Calculated properties

Within GGA-PBEsol, HfTi4N4(001) surface (I4/m, No. 87) (film thickness 8.4 Å) is found to have a surface formation energy of 1.7 J/m2.

CoNi3(100) surface (Imm2, No. 44) (film thickness 4.9 Å) was studied in HSE (remark: doubtful: it includes the strain energy of another functional's geometry), where its surface formation energy equals 1.6 J/m2.

ScZr2Fe(100) surface (Pnma, No. 62) (film thickness 9.4 Å) was studied in HSE (remark: doubtful: it includes the strain energy of another functional's geometry), where its surface formation energy equals 1.7 J/m2.

Within HSE, BaMgAg(001) surface (Pnma, No. 62) (film thickness 13.5 Å) (remark: doubtful: it includes the strain energy of another functional's geometry) is found to have a surface formation energy of 0.5 J/m2.